DFT results

## amorphous InGaZnO4 of low density (5.53 g/cm³), O atom (bonded to 2 Ga and 1 Zn; 3.40 Å from the defect) at an O vacancy holding one H (charge +1; as H on metal; the missing O was bonded to 3 In and 1 Zn; nearest metals In at 1.8 Å, In at 2.5 Å, In at 2.8 Å, In at 2.9 Å and Zn at 3.0 Å)
r2SCAN results
remark: such values missed their lab check; a learned potential made the glass
C_Q (e²qQ/h) of ¹⁷O: 4.79 MHz
EFG asymmetry parameter η: 0.81

## amorphous In-Ga-Zn-O (In:Ga:Zn = 4:2:3), O atom (bonded to 2 In and 1 Ga; 3.14 Å from the defect) at an O vacancy (charge 0; the missing O was bonded to 3 In and 1 Zn; nearest metals In at 1.7 Å, In at 2.1 Å, Zn at 2.4 Å, In at 2.7 Å and Zn at 3.1 Å)
r2SCAN results
remark: such values missed their lab check; a learned potential made the glass; it may ionize in a larger cell
C_Q (e²qQ/h) of ¹⁷O: 4.32 MHz
EFG asymmetry parameter η: 0.35

## amorphous In-Ga-Zn-O (In:Ga:Zn = 3:1:2), O atom (bonded to 1 In, 1 Ga and 1 Zn; 3.29 Å from the defect) at an O vacancy holding two H (charge +2; as one H on metal and a hydroxyl; the missing O was bonded to 4 In; nearest metals In at 2.0 Å, In at 2.2 Å, In at 2.3 Å, In at 2.5 Å and Ga at 3.5 Å)
HSE06 on r2SCAN geometries results
remark: such values missed their lab check; a learned potential made the glass; includes a lasting rearrangement of the glass
C_Q (e²qQ/h) of ¹⁷O: 5.23 MHz

## non-crystalline Ga-Zn oxide of metal composition Ga:Zn = 1:5, O atom (bonded to 4 Zn; 3.34 Å from the defect) at an O vacancy holding one H (charge +1; as H on metal; the missing O was bonded to 4 Zn; nearest metals Zn at 1.8 Å, Zn at 1.9 Å, Zn at 1.9 Å, Zn at 2.7 Å and Ga at 3.8 Å)
LAK on r2SCAN geometries results
remark: such values missed their lab check; a learned potential made the glass; the sign means little, as η is near 1
C_Q (e²qQ/h) of ¹⁷O: -1.86 MHz

## amorphous In-Ga oxide (In:Ga = 3:1), O atom (bonded to 4 In; 3.27 Å from the defect) at an O vacancy (charge 0; the missing O was bonded to 3 In; nearest metals In at 1.7 Å, In at 2.0 Å, In at 2.1 Å, In at 3.7 Å and In at 3.7 Å)
r2SCAN results
remark: such values missed their lab check; a learned potential made the glass; the structure isn't a minimum in HSE06; it may ionize in a larger cell
C_Q (e²qQ/h) of ¹⁷O: 0.60 MHz
EFG asymmetry parameter η: 0.56

## amorphous In-Ga-Zn-O (In:Ga:Zn = 2:1:3), O atom (bonded to 1 In and 3 Zn; 2.91 Å from the defect) at interstitial H (charge -1; as H on metal; nearest metals Ga at 1.7 Å, Zn at 2.0 Å, Zn at 2.4 Å, Zn at 2.8 Å and Zn at 3.2 Å)
r2SCAN results
remark: such values missed their lab check; a learned potential made the glass; usually not the lowest form at this charge; the sign means little, as η is near 1
C_Q (e²qQ/h) of ¹⁷O: -2.47 MHz
EFG asymmetry parameter η: 0.92

## non-crystalline Ga-Zn oxide of metal composition Ga:Zn = 2:1, O atom (of a hydroxyl; neighbours Zn at 1.91 Å (which has 4 O), Zn at 1.95 Å (4 O), Zn at 2.07 Å (4 O); H at 1.017 Å; 1.02 Å from the defect) at interstitial H (charge +1; as a hydroxyl; nearest metals Zn at 2.2 Å, Zn at 2.4 Å, Zn at 2.5 Å, Ga at 2.7 Å and Zn at 2.9 Å)
LAK on r2SCAN geometries results
remark: such values missed their lab check; a learned potential made the glass
C_Q (e²qQ/h) of ¹⁷O: -3.66 MHz
EFG asymmetry parameter η: 0.38

## amorphous In-Ga-Zn-O (In:Ga:Zn = 1:3:2), O atom (bonded to 2 Ga and 1 Zn; 3.31 Å from the defect) at an O vacancy holding one H (charge -1; as H on metal; the missing O was bonded to 1 In, 1 Ga and 1 Zn; nearest metals Zn at 1.5 Å, Ga at 1.6 Å, In at 2.4 Å, Ga at 3.1 Å and Zn at 3.3 Å)
HSE06 on r2SCAN geometries results
remark: such values missed their lab check; a learned potential made the glass; the structure isn't a minimum in HSE06; metals trap two of the electrons, and in HSE06 such forms are almost never as stable as charge +1
C_Q (e²qQ/h) of ¹⁷O: 5.36 MHz

## amorphous In-Zn oxide (In:Zn = 1:1), O atom (bonded to 1 In and 3 Zn; 1.80 Å from the defect) at interstitial H (charge -1; as a hydroxyl; nearest metals Zn at 2.2 Å, Zn at 2.4 Å, In at 2.6 Å, In at 2.6 Å and In at 2.7 Å)
HSE06 on r2SCAN geometries results
remark: such values missed their lab check; a learned potential made the glass; metals trap two of the electrons, and in HSE06 such forms are almost never as stable as charge +1; includes a lasting rearrangement of the glass
C_Q (e²qQ/h) of ¹⁷O: 3.59 MHz

## amorphous In-Ga-Zn-O (In:Ga:Zn = 2:1:1), O atom (bonded to 1 In, 1 Ga and 2 Zn; 2.74 Å from the defect) at interstitial H (charge -1; as H on metal; nearest metals Zn at 1.6 Å, Ga at 1.8 Å, In at 3.0 Å, In at 3.2 Å and Zn at 3.3 Å)
HSE06 on r2SCAN geometries results
remark: such values missed their lab check; a learned potential made the glass; usually not the lowest form at this charge
C_Q (e²qQ/h) of ¹⁷O: 2.49 MHz

## amorphous In-Ga-Zn-O (In:Ga:Zn = 10:1:1), O atom (bonded to 4 In; 3.93 Å from the defect) at an O vacancy holding one H (charge -1; as H on metal; the missing O was bonded to 4 In; nearest metals In at 1.7 Å, In at 1.9 Å, In at 2.2 Å, In at 3.1 Å and In at 3.7 Å)
LAK on r2SCAN geometries results
remark: such values missed their lab check; a learned potential made the glass; it may ionize in a larger cell; metals trap two of the electrons, and in HSE06 such forms are almost never as stable as charge +1
C_Q (e²qQ/h) of ¹⁷O: 1.62 MHz

## amorphous In-Zn oxide (In:Zn = 5:1), O atom (bonded to 4 In at 2.06 to 2.24 Å), defect-free, quenched sample 2
r2SCAN with semicore states results
remark: such values missed their lab check; a learned potential made the glass
C_Q (e²qQ/h) of ¹⁷O: 2.14 MHz

## amorphous In2O3, O atom (bonded to 3 In; 3.10 Å from the defect) (the lower in coupling of 2 such) at an O vacancy holding one H (charge +1; as H on metal; the missing O was bonded to 3 In; nearest metals In at 2.1 Å, In at 2.3 Å, In at 3.1 Å, In at 3.7 Å and In at 3.9 Å)
HSE06 on r2SCAN geometries results
remark: such values missed their lab check; a learned potential made the glass; includes a lasting rearrangement of the glass
C_Q (e²qQ/h) of ¹⁷O: -4.78 MHz

## amorphous In-Ga-Zn-O (In:Ga:Zn = 1:1:2), O atom (bonded to 3 In and 1 Zn at 2.05 to 2.49 Å), defect-free, quenched sample 5
LAK on r2SCAN geometries results
remark: such values missed their lab check; a learned potential made the glass
C_Q (e²qQ/h) of ¹⁷O: 3.17 MHz

## amorphous In-Ga-Zn-O (In:Ga:Zn = 5:1:3), O atom (bonded to 2 In and 2 Zn; 2.99 Å from the defect) at interstitial H (charge -1; as H on metal; nearest metals In at 1.8 Å, Ga at 2.0 Å, Ga at 2.6 Å, Zn at 2.8 Å and In at 3.4 Å)
r2SCAN results
remark: such values missed their lab check; a learned potential made the glass; usually not the lowest form at this charge
C_Q (e²qQ/h) of ¹⁷O: -2.64 MHz
EFG asymmetry parameter η: 0.27